Computed values

Within DFT-PBE, the (10-10) surface of AuCuSn2 in P-3m1 (7.3 Å film) (remark: doubtful: it includes the strain energy of another functional's geometry) is found to have a surface energy of 0.73 J/m2.
Within DFT-PBE, a (010) slab of Mn1 Ni2 P2 Sc1 in Pmc2_1, no. 26 (13.7 Å film) (remark: doubtful: it includes the strain energy of another functional's geometry) is found to have a surface energy of 1.80 J/m2.
The (001) surface of Ta2WSi6 in C222 (19.6 Å film) was studied in DFT-r2SCAN (remark: doubtful: it includes the strain energy of another functional's geometry), where its surface energy equals 2.33 J/m2.
A (100) slab of lithium gallium sulfide in Pna2_1, no. 33 (16.4 Å film) was studied in BLYP (remark: doubtful: it includes the strain energy of another functional's geometry), where its surface energy equals 0.39 J/m2.
Within DFT (LDA), a (10-10) slab of w-boron nitride in P6_3mc, no. 186 (8.9 Å film) (remark: doubtful: it includes the strain energy of another functional's geometry) is found to have a surface energy of 2.48 J/m2.
A (010) slab of Ge2 Ni1 Ru1 in Pmn2_1, no. 31 (17.0 Å film) was studied in rev-vdW-DF2 (remark: doubtful: it includes the strain energy of another functional's geometry), where its surface energy equals 2.48 J/m2.
The (010) surface of TaVO5 in P21/m (7.4 Å film) was studied in vdW-DF-cx (remark: doubtful: it includes the strain energy of another functional's geometry), where its surface energy equals 0.75 J/m2.
A (110) slab of fluorite-type nickel disilicide (3.8 Å film) was studied in DFT-PBEsol, where its surface energy equals 1.47 J/m2.